DFT results

With r²SCAN+rVV10, we obtain for C13H12O5 [P21] a ΔHf of -0.32 eV atom⁻¹.